Simulation summary

orthorhombic GaAl₄P₃As₂ in Imm2, #44, under biaxial strain of +3% in the (001) plane / GFN1-xTB (tight binding) / strain energy per atom: 10.80 meV atom⁻¹ / direction-averaged in-plane stress σ_ip (positive for tension): 2.548 GPa
trigonal Te in P3221, +1.6% biaxial strain in the (0001) plane, other dimensions held / PET-MAD-S 1.6+D3(BJ) (machine-learned potential) / strain energy per atom: 2.241 meV atom⁻¹ / direction-averaged in-plane stress σ_ip (positive for tension): 0.609 GPa